non-crystalline (TiO2)0.71(Al2O3)0.183(HfO2)0.107 by r²SCAN (remark: a learned potential made the glass) → static dielectric constant 19.890
non-crystalline (Al2O3)0.212(SiO2)0.327(HfO2)0.279(ZrO2)0.182 by r²SCAN (remark: a learned potential made the glass) → static dielectric constant 11.506
non-crystalline Si64C20H8N8 (mass density 2.433 g cm⁻³) by r²SCAN+rVV10 (remark: a learned potential made the glass) → harmonic heat capacity (500 K) 0.955 J/(g K), harmonic heat capacity (600 K) 1.00 J/(g K)
non-crystalline (SnO2)0.718(Ga2O3)0.106(In2O3)0.071(ZnO)0.106 by r²SCAN (remark: a learned potential made the glass) → static dielectric constant 14.122